compound & symmetry & theory & ΔE$_{f}$ [eV per atom] \\
\hline
monoclinic Cs$_{2}$ZrSnTe$_{4}$ & No. 10 & r²SCAN+rVV10 & -1.00 \\
orthorhombic HfGe$_{2}$ & No. 63 & r²SCAN & -0.48 \\
tetragonal Si$_{2}$H$_{2}$S$_{3}$ & No. 114 & HSE06+D3 & -0.50 \\
rhombohedral YCrF$_{6}$ & No. 148 & r²SCAN & -3.75 \\
chalcopyrite CuBSe$_{2}$ & - & HSE06+D3 & -0.24 \\
BaYbO2 & R-3m & LDA & -3.05 \\
cubic Mn$_{3}$Al$_{2}$B & No. 213 & r²SCAN & -0.23 \\
ScNi3 & P-4m2 & r²SCAN & -0.38 \\